At the DD-PBE0 on HSE06 geometries level, a pair made of boron replacing silicon and boron replacing silicon in β-carborundum (3C polytype, charge -1, spin 1/2, about Cs symmetry, nucleus: C with 1 B at 1.65 Å and 3 Si at 1.90 to 1.91 Å, 3.14 Å from the atom with the most spin, mean of 2 alike) shows an isotropic ¹³C hyperfine coupling a of 8.48 MHz, an axial ¹³C hyperfine coupling b (A∥ = a + 2b) of 3.20 MHz and a net spin on the atom (in its Voronoi cell) of 0.028 electrons.
According to r2SCAN on HSE06 geometries, a pair made of substitutional magnesium and substitutional aluminum in cubic diamond (carbon) (charge 0, spin 1/2, about Cs symmetry, nucleus: C with 3 C at 1.48 to 1.63 Å, 1 Mg at 1.83 Å and 1 Al at 2.23 Å, 3.02 Å from the atom with the most spin, mean of 2 alike) (remark: in a test radical the isotropic part was over 25% off the all-electron value) has an isotropic ¹³C hyperfine coupling a of 20.8 MHz and an axial ¹³C hyperfine coupling b (A∥ = a + 2b) of 8.77 MHz.